Calculated properties

silanol-terminated SiO$_{2}$(101) in the α-cristobalite structure, α$_{OH}$ = 4.9 OH/nm² (single silanols only), reaction O-H* + O-SiCl3* → (O)2SiCl2* + HCl (later ligand exchange; following O-H* + SiCl4 → O-SiCl3* + HCl; the grafted Si is bonded to one O of the surface), slab model with a 1.63 nm² lateral cell by ωB97M-V//r2SCAN+rVV10 with a CCSD(T) cluster correction (remark: r2SCAN+rVV10 missed its lab check on barriers) => activation energy 1.57 eV, reverse activation energy from the adsorbed products 1.67 eV